Computed values

r2SCAN predicts that RhSbS in P213 (remark: signs depend on the cell's orientation) has a linear electro-optic coefficient r41 of 0.66 pm/V.

r²SCAN and r²SCAN+rVV10 gives AuCaSrSb in F-43m, cubic (remark: signs depend on the cell's orientation) a linear electro-optic coefficient r41 of 1.11 pm/V.

r2SCAN predicts that Ag2CdGeS4 in I-42m (remark: signs depend on the cell's orientation) has a linear electro-optic coefficient r41 of 3.31 pm/V and a linear electro-optic coefficient r63 of 2.66 pm/V.

r2SCAN predicts that TaTiLaO6 in C2, monoclinic (remark: signs depend on the cell's orientation) has a linear electro-optic coefficient r43 of -1.56 pm/V, a linear electro-optic coefficient r12 of -1.00 pm/V, a linear electro-optic coefficient r32 of -0.91 pm/V, a linear electro-optic coefficient r52 of 0.72 pm/V, a linear electro-optic coefficient r41 of 0.68 pm/V and a linear electro-optic coefficient r22 of 0.60 pm/V.

r²SCAN and r²SCAN+rVV10 predicts that K3AsS3 in P2_13, cubic (remark: signs depend on the cell's orientation) has a linear electro-optic coefficient r41 of 0.52 pm/V.

r2SCAN predicts that Sr4LaO10B3 in Cm, monoclinic (remark: signs depend on the cell's orientation) has a linear electro-optic coefficient r33 of 1.32 pm/V, a linear electro-optic coefficient r53 of 1.26 pm/V, a linear electro-optic coefficient r62 of -1.25 pm/V, a linear electro-optic coefficient r42 of -1.06 pm/V, a linear electro-optic coefficient r21 of -1.04 pm/V and a linear electro-optic coefficient r31 of 0.85 pm/V.

r2SCAN gives sphalerite (ZnS) (remark: signs depend on the cell's orientation) a linear electro-optic coefficient r41 of -1.81 pm/V.

r²SCAN and r²SCAN+rVV10 predicts that Hg2MgTe3 in Cmc2_1, orthorhombic (remark: signs depend on the cell's orientation) has a linear electro-optic coefficient r33 of -13.3 pm/V, a linear electro-optic coefficient r23 of 6.24 pm/V, a linear electro-optic coefficient r51 of 5.50 pm/V, a linear electro-optic coefficient r42 of 5.21 pm/V and a linear electro-optic coefficient r13 of 5.07 pm/V.